First-principles data

According to optB86b-vdW, La2TeSeHF (Imm2) (remark: doubtful: it includes the strain energy of another functional's geometry) has an alloy formation enthalpy from the P-6m2 parent compounds La2TeSeH2 and La2TeSeF2 of 5.083 meV per atom.